| Formula | Symmetry | Case | Method | Electronic density of states near the Fermi level (within about 0.4 eV) [states/eV per atom] |
|---|---|---|---|---|
| cubic Li2 Pd1 Sb1 | F-43m | V_Sb^{×} center, 32-atom cell | mBEEF | 0.313 |
| monoclinic As2 Ca3 Hg2 P2 | Cm | - | r2SCAN+SOC | 0.077 |
| tetragonal Pt2 Rh1 Zn4 | I4/mmm | - | DFT-LDA | 0.275 |
| cubic Cu4 Mg1 Ti1 | F-43m | Zr_Ti center, 1 in 4 | AM05 | 0.644 |